First-principles data

[r²SCAN] Cl1 Nd3 O4 [Pmma]: mass per unit volume = 6.76 g/cm^3, energy relative to competing phases = 169 meV/atom